DFT results

PBEsol run on NiRu2Co intermetallic (#187) finished: density = 11.11 g/cm³, mean distance to the nearest neighbour = 2.512 Å, lattice constant a = 2.610 Å, lattice constant c = 8.100 Å, mean distance from the Ni site to its 12 nearest neighbours = 2.579 Å